Computed values

When Pca2₁ ZrO2 with 12.5% Ce on the cation sites (stress-free, one quasi-random Zr28Ce4O64 cell, lowest unconstrained path found for polarization reversal in 32 formula units) is calculated with HSE06 on r2SCAN+rVV10 geometries (remark: not checked against measurements), the energy barrier for polarization reversal is 22.3 meV per formula unit.
We ran PBEsol on vacancy-compensated Sb-doped Pca2₁ Hf0.5Zr0.5O2, Sb on 12.5% of cation sites and vacancies on 3.12% of O sites (stress-free, one quasi-random Hf14Zr14Sb4O62 cell, lowest unconstrained path found for polarization reversal in 32 formula units) (remark: not checked against measurements) and found that its energy barrier for polarization reversal is 31.3 meV per formula unit.
We ran LDA on polar orthorhombic (Pca21) ZrO2 with Sc on 6.25% of the cation sites and compensating vacancies on 1.56% of the O sites ((001) film at 0% biaxial strain, one quasi-random Zr30Sc2O63 cell, uniform polarization reversal through the tetragonal structure) (remark: not checked against measurements) and found that its energy barrier for polarization reversal is 28.2 meV per formula unit, its energy offset of the reversed-polarization state from the starting state, without dopant migration is 3.9 meV per formula unit and its Ps = ΔP/2 along the c axis is 52.0 μC cm⁻².
We ran PBEsol on polar orthorhombic (Pca21) Hf0.5Zr0.5O2 with Y on 6.25% of the cation sites and compensating vacancies on 1.56% of the O sites ((111) film at +1% biaxial strain, one quasi-random Hf15Zr15Y2O63 cell, uniform polarization reversal with oxygen crossing the cation planes, through Pbcm) (remark: not checked against measurements) and found that its energy barrier for polarization reversal is 154.8 meV per formula unit, its energy offset of the reversed-polarization state from the starting state, without dopant migration is 0.0 meV per formula unit and its Ps = ΔP/2 along the c axis is 67.6 μC cm⁻².
We ran r2SCAN+rVV10 on polar orthorhombic ZrO2 (space group Pca2_1) with 6.25% of the cations replaced by Lu and 6.25% by Nb (stress-free, one quasi-random Zr28Lu2Nb2O64 cell, uniform polarization reversal with the polar and spacer layers swapping roles) (remark: not checked against measurements; the band's highest image may be no saddle; another path to the same state is lower) and found that its energy barrier for polarization reversal is 99.1 meV per formula unit.
We ran r2SCAN+rVV10 on polar orthorhombic (Pca21) ZrO2 with Sn on 6.25% of the cation sites and uncompensated vacancies on 1.56% of the O sites (stress-free, one quasi-random Zr30Sn2O63 cell, uniform polarization reversal with oxygen crossing the cation planes, through Pbcm) (remark: not checked against measurements) and found that its energy barrier for polarization reversal is 121.3 meV per formula unit, its energy offset of the reversed-polarization state from the starting state, without dopant migration is 0.1 meV per formula unit and its Ps = ΔP/2 along the c axis is 67.2 μC cm⁻².
We ran r2SCAN on vacancy-compensated Ca-doped Pca2₁ Hf0.5Zr0.5O2, Ca on 3.12% of cation sites and vacancies on 1.56% of O sites (stress-free, one quasi-random Zr16Hf15CaO63 cell, uniform polarization reversal with the polar and spacer layers swapping roles) (remark: not checked against measurements; another path to the same state is lower) and found that its energy barrier for polarization reversal is 78.1 meV per formula unit.
We ran PBEsol on Pca2₁ ZrO2 with 6.25% Ti on the cation sites ((001) film at +1% biaxial strain, one quasi-random Zr30Ti2O64 cell, uniform polarization reversal with oxygen crossing the cation planes, through Pbcm) (remark: not checked against measurements) and found that its energy barrier for polarization reversal is 131.5 meV per formula unit, its energy offset of the reversed-polarization state from the starting state, without dopant migration is 0.2 meV per formula unit and its Ps = ΔP/2 along the c axis is 70.9 μC cm⁻².
When Sc- and F-doped o-ZrO2 (Pca2₁), Sc on 12.5% of cation sites and F on 6.25% of anion sites (stress-free, one quasi-random Zr28Sc4O60F4 cell, uniform polarization reversal with the polar and spacer layers swapping roles) is calculated with PBEsol (remark: not checked against measurements), the energy barrier for polarization reversal is 75.2 meV per formula unit, the energy offset of the reversed-polarization state from the starting state, without dopant migration is 58.4 meV per formula unit and the Ps = ΔP/2 along the c axis is 50.3 μC cm⁻².
When polar orthorhombic (Pca21) ZrO2 ((111) film at -3% biaxial strain, uniform polarization reversal with the polar and spacer layers swapping roles) is calculated with LDA (remark: not checked against measurements), the energy barrier for polarization reversal is 21.8 meV per formula unit and the Ps = ΔP/2 along the c axis is 62.5 μC cm⁻².
We ran LDA on polar orthorhombic (Pca21) Hf0.5Zr0.5O2 with Ge on 6.25% of the cation sites ((001) film at +1% biaxial strain, one quasi-random Hf15Zr15Ge2O64 cell, uniform polarization reversal with oxygen crossing the cation planes, through Pbcm) (remark: not checked against measurements) and found that its energy barrier for polarization reversal is 160.2 meV per formula unit, its energy offset of the reversed-polarization state from the starting state, without dopant migration is 0.5 meV per formula unit and its Ps = ΔP/2 along the c axis is 76.3 μC cm⁻².
We ran r2SCAN+rVV10 on Pca2₁ Hf0.5Zr0.5O2 with 6.25% Ti on the cation sites ((111) film at +2% biaxial strain, one quasi-random Hf15Zr15Ti2O64 cell, lowest unconstrained path found for polarization reversal in 32 formula units) (remark: not checked against measurements) and found that its energy barrier for polarization reversal is 34.7 meV per formula unit.